We ran DD-PBE0 on HSE06 geometries on the point defect Fe<sub>i</sub> in monoclinic HfO<sub>2</sub> in P2<sub>1</sub>/c (charge 0, spin 1, about C1 symmetry, nucleus: Hf with 7 O at 2.09 to 2.25 Å and 1 Fe at 2.62 Å, 2.62 Å from the atom with the most spin) (remark: hardly checked against measurements for such a metal; the orbital term is left out, and may be large; the isotropic part lacks core polarization) and found that its isotropic ¹⁷⁷Hf hyperfine coupling a is -10.8 MHz and its axial ¹⁷⁷Hf hyperfine coupling b (A∥ = a + 2b) is -1.19 MHz.
When a thermal ALD TiAl film deposited on the Al-terminated (110) face of gamma-TiAl by pulsing Ti(CH3CH(CH3)O)4 first, AlCl3 second and H2 third (doses: 10 Pa for 2 s then 100 Pa for 10 s then 100 Pa for 10 s, with 5 s purges) is calculated with a mean-field microkinetic model on optB88-vdW//rev-vdW-DF2 (worse than guessing on published processes) (remark: this model missed its lab check; the model has no sink for the precursor's carbon, so any that stays limits growth; saturation is unsure, as dense layers rebuild the surface; no growth of TiAl, with solid TiC favoured; that may be false, as this functional puts deposition too far uphill; not yet steady), the net Al growth per cycle (200 °C) is -0.016 atoms/nm² and the net Ti growth per cycle (200 °C) is -0.017 atoms/nm².
When an O atom (in ClMoO2; bonded to Mo, and to Ga of the surface; accepting an H bond from O) of the adsorbed product of the step O-H* + MoO2Cl2 → O-MoO2Cl* + HCl on β-phase Ga<sub>2</sub>O<sub>3</sub> (010) facet with a hydroxyl layer of 5.8 terminally bound and 5.8 bridge-bonded OH per nm² (surface coverage 0.73 nm⁻²) is calculated with PBEsol ΔSCF on r2SCAN+rVV10 geometries (remark: not checked against measurements; the product may have lower forms), the core-level O 1s binding-energy shift (relative to O bonded to Mo in gaseous MoO2Cl2) is -2.25 eV.
When Rh(CH<sub>3</sub>CH(CH<sub>2</sub>)CH<sub>3</sub>)(PF<sub>3</sub>)<sub>2</sub>(ad) + H(ad) → Rh(PF<sub>3</sub>)<sub>2</sub>(ad) + CH<sub>3</sub>CH(CH<sub>3</sub>)CH<sub>3</sub>(ad) (RhAl(110) slab, Al/Rh termination) is calculated with harmonic transition-state theory on r2SCAN+rVV10//rev-vdW-DF2 (remark: the same calculation in rev-vdW-DF2 missed its lab check on barriers), the log10 of the forward rate constant in s⁻¹ (200 °C, per site at unit coverages) is 8.8, the log10 of the forward rate constant in s⁻¹ (300 °C, per site at unit coverages) is 9.6, the log10 of the forward rate constant in s⁻¹ (400 °C, per site at unit coverages) is 10.1 and the log10 of the backward rate constant in s⁻¹ (300 °C, per site at unit coverages) is 2.5.
We ran r²SCAN on the hcp Ru(0001) / 2 atomic planes of bcc Ta(110) / hcp Ru(0001) junction (listed from the bottom up, matched at 11:9:11 surface cells, strained by up to 0.1%, each crystal's close-packed rows turned from the last one's by 5° then 5°) (remark: this method missed its lab check; an idealized interface) and found that its work of adhesion (between the Ta and the upper Ru) is 5.47 J/m².
We ran rev-vdW-DF2 on PH on Si-terminated RhSi(011) (MnP prototype, axes b < a < c) and found that its net Bader charge on the adsorbate is -0.33 e, its work function change on adsorption (one adsorbate per 1.58 nm²) is -0.02 eV and its highest harmonic wavenumber of the adsorbate is 2219 cm-1.
When Nb<sub>4</sub>O<sub>6</sub>Sr in P4/mmm (r²SCAN geometry) is calculated with HSE06, the product ρλ of resistivity and mean free path (constant mean free path, along a) is 19.3 ×10⁻¹⁶ Ω m², the product ρλ of resistivity and mean free path (constant mean free path, along c) is 1050 ×10⁻¹⁶ Ω m² and the product ρλ of resistivity and mean free path (constant mean free path, from the conductivity's mean over directions) is 28.6 ×10⁻¹⁶ Ω m².
We ran HSE06 on r2SCAN+rVV10 geometries on non-polar orthorhombic (Pbcn) HfO2 with Lu on 6.25% of the cation sites and Nb on 6.25% of the cation sites (stress-free, one quasi-random Hf28Lu2Nb2O64 cell) (remark: not checked against measurements) and found that its highest filled level relative to the polar Pca21 phase's (aligned at the anions) is -0.36 eV and its lowest empty level relative to the polar Pca21 phase's (aligned at the anions) is 0.14 eV.
When a free-standing rutile (P42/mnm) TiO<sub>2</sub>(110) slab with 4 cation layers (2×1 surface supercell (38 Å²), each surface carrying 2 additional O as peroxo species) is calculated with r2SCAN+rVV10 (remark: not checked against measurements), the spacing between cation layers 1 and 2 (counted from the surface, mean of both faces) is 3.233 Å and the spacing between cation layers 2 and 3 (counted from the surface, mean of both faces) is 3.287 Å.
We ran ωB97M(2)//PBE0-D3(BJ) on the gas-phase reaction MoMe6 + NH3 → MoMe5(NH2) + CH4 (remark: not checked against measurements; the barrier from the reactants' complex may be much higher) and found that its activation enthalpy at 298 K (one step, from separated reactants) is 73.5 kJ/mol.
When the reaction [C2H3O2]* + MoO2Cl2 → Cl* + [C2H3O2]MoO2Cl* at a full inhibitor layer of acetic acid (bound by AcOH + OH* → C2H3O2* + H2O; 5.7 per nm²), less one molecule per cell, on (0001) surface of wurtzite CoO bearing 5.7 bridging OH groups per square nanometre, representing cobalt native oxide (at a gas pressure of 10 Pa, in a 1.40 nm² simulation cell) is calculated with transition-state theory on rev-vdW-DF2//r2SCAN+rVV10 (remark: not checked against measurements; from a constrained structure, not a true saddle; this method nearly closes the oxide's gap; with estimated vibrations), the log10 of the rate constant of the reaction from the adsorbed state in s⁻¹ (400 °C) is 1.6.
When Ni<sub>2</sub>SeTaTe in Pnma (geometry optimized at the r²SCAN level, axis convention b < a < c) is calculated with PBEsol + Boltzmann transport with a constant mean free path (remark: the same calculation in r2SCAN missed its lab check; without dispersion, so weakly bound layers or chains may lie too far apart; so anisotropic that a polycrystal's value can lie far from the mean; numerically unsure, as it hardly conducts in one direction), the apparent carrier density from the size of the mean Hall coefficient at 295 K is 1.73 ×10²² cm⁻³.